Simulation summary

According to r2SCAN+rVV10, Rb3CuSe2 (R-3c) has an average Bader volume of Rb of 31.9 Å^3, an average Bader volume of Cu of 27.4 Å^3 and an average Bader volume of Se of 47.3 Å^3.
At the r²SCAN level, LaRhZnGe<sub>2</sub> (I-4m2) shows a real part of the dielectric function at 633 nm of 2.6 and an imaginary permittivity ε″ at 633 nm of 18.